First-principles data

Within PBEsol, BaMgBiF (P4/nmm, no. 129) is found to have a ΔEf of -1.90 eV/atom.
Within r²SCAN+D4, SrCa₃As₂ (Immm, no. 71) is found to have a theoretical bandgap energy of 0.00 eV.
SrCaCd₂ (Fm3̄m, no. 225) was studied in HSE06 (remark: without LO-TO splitting), where its highest Γ-point phonon frequency equals 147 1/cm.
MoNi₂ (P6/mmm, no. 191) was studied in LAK, where its theoretical bandgap energy equals 0.00 eV.